First-principles data

CHGNet 0.3.0 (machine-learned potential) predicts that CsCl-type MgSc (remark: without LO-TO splitting) has a maximum zone-center phonon frequency (no LO-TO splitting) of 137 cm⁻¹.
SevenNet-l3i5 (machine-learned potential) gives rhombohedral Li<sub>2</sub>NbTaO<sub>6</sub> (space group R-3, #148) (ordered, space group R-3, 100% unlike pairs) a bulk modulus B of 82 GPa.